DFT results

BiSb7Te12 (space group C2/m), Ni interstitial
functional: the study of a defect (r2SCAN+rVV10, against HSE06's band edges)
defect formation energy at mid-gap under the most favorable growth conditions: 1.21 eV
interstitial formation energy at mid-gap (elemental reference): 0.71 eV

Ga2Rh3Sc (131) (space group Cmmm)
functional: r²SCAN
work function: 4.5 eV